{"formula": "IrPdCuGa", "sg": "F-43m", "case": "at 2.5 GPa", "xc": "optPBE-vdW", "remark": "without LO-TO splitting", "highest-frequency Γ mode without LO–TO splitting [cm^-1]": 205}
{"formula": "GaAl2N3", "sg": "I-4m2", "xc": "MS2", "electron effective mass [m_e]": 0.25}
{"formula": "Sc4SnO8", "sg": "C2/m", "xc": "MACE-MPA-0 (machine-learned potential)", "min. optical phonon freq. at Γ (imag. as negative) [cm^-1]": 105.7}
{"formula": "Ba2InAuAs2", "sg": "P-6m2", "case": "on the lattice of Ba2AgAuAs2", "xc": "SevenNet-0 (machine-learned potential)", "min. optical phonon freq. at Γ (imag. as negative) [cm^-1]": -72.73}
{"formula": "KZrF5", "sg": "Immm", "xc": "HSE06+BSE", "ground-state direct-exciton binding energy [eV]": 3.661, "photon energy of the first optically allowed exciton resonance [eV]": 6.809, "589 nm refractive index with excitonic contributions included": 1.449}
{"formula": "RbZnGaBr6", "sg": "P312", "case": "using the RbZnInBr6 cell parameters", "xc": "RS-DDH", "calculated band-gap energy [eV]": 4.8}
{"formula": "Pt2Au", "sg": "I4/mmm", "case": "using the Pt2Pd cell parameters", "xc": "r2SCAN meta-GGA", "basal-plane resistivity due to electron-phonon scattering at 300 K [μΩ·cm]": 8.178, "phonon-induced electrical resistivity in the c direction at 300 K [μΩ·cm]": 9.039, "dimensionless electron–phonon coupling λ_el-ph": 0.340, "mean free path of electrons at 300 K [nm]": 9.962}
{"formula": "SrLa2Ag", "sg": "P4mm", "xc": "HSE06 hybrid DFT", "mean density of states in a window of roughly ±0.2 eV centred on E_F [states/eV per atom]": 1.022}
{"formula": "Ca5S4Se", "sg": "C2/m", "xc": "DFT (PBEsol)", "enthalpy of formation [eV per atom]": -2.2}
{"formula": "Hf2Zn2Sn", "sg": "Cmmm", "xc": "PET-OMat-S (machine-learned potential)", "min. optical phonon freq. at Γ (imag. as negative) [cm^-1]": 56.08}
{"formula": "BaMgIn2", "sg": "Fm-3m", "xc": "DFT-LDA", "v_L (polycrystal) [km s⁻¹]": 2.781, "shear sound speed (polycrystalline) [km s⁻¹]": 0.880, "elastic Debye temperature θ_D [K]": 98.78}
{"formula": "HfPt2B2", "sg": "I4/mmm", "xc": "MACE-MPA-0 (machine-learned potential)", "enthalpy of formation [eV per atom]": -0.6}
{"formula": "K2PtS2", "sg": "Immm", "xc": "HSE06 hybrid DFT", "calculated direct band gap [eV]": 3.075}
{"formula": "Al2Ni3As", "sg": "R-3m", "xc": "DFT (PBEsol)", "remark": "without LO-TO splitting", "highest-frequency Γ mode without LO–TO splitting [cm^-1]": 420}
{"formula": "strontium arsenide (Sr3As2)", "sg": "P-3m1", "xc": "DFT (PBEsol)", "min. optical phonon freq. at Γ (imag. as negative) [cm^-1]": 89.60}
{"formula": "Mg2Zn2OTe3", "sg": "Cm", "xc": "DFT (PBEsol)", "remark": "without LO-TO splitting", "highest-frequency Γ mode without LO–TO splitting [cm^-1]": 590}